IrRuMoO₆ [P3m1, #156], neutral H in an interstitial position (Hᵢ), 36 atoms per supercell / r2SCAN meta-GGA / density of states within about 0.4 eV of the Fermi energy 0.207 states/eV per atom / highest spin magnetic moment among all atomic sites 1.369 Bohr magnetons
NbTa₇C₈ [R3̄m, #166], Cl substitutional on C (Cl_{C}) (site 1 of 4), Cl doping level: 4.17% / HISS / density of states within about 0.4 eV of the Fermi energy 0.246 states/eV per atom
Nb₃CoS₆ [P6₃22, #182], Cu substitutional on Co (Cu_{Co}), sublattice concentration 1/4 / GFN1-xTB (tight binding) / density of states within about 0.4 eV of the Fermi energy 0.979 states/eV per atom
NiCo₄Ir₂ [Imm2, #44] / vdW-DF2 / density of states within about 0.4 eV of the Fermi energy 1.490 states/eV per atom / spin polarization P close to the Fermi level -20.62 % / highest spin magnetic moment among all atomic sites 1.621 Bohr magnetons
Co₄ScMgB₄ [P4/mmm, #123] / HISS / density of states within about 0.4 eV of the Fermi energy 0.262 states/eV per atom
Rh₆MgSi₄ [P6̄m2, #187] / rSCAN / density of states within about 0.4 eV of the Fermi energy 0.367 states/eV per atom
Sn₄Zn₃AgBa₂ [P4̄m2, #115], neutral Sn vacancy (V_{Sn}) (site 2 of 3), 30 atoms per supercell / HSE06 hybrid DFT / density of states within about 0.4 eV of the Fermi energy 0.258 states/eV per atom
SnZrS₃Te [P3m1, #156], neutral S vacancy (V_{S}) (site 2 of 3), 24 atoms per supercell / OFR2 / density of states within about 0.4 eV of the Fermi energy 0.184 states/eV per atom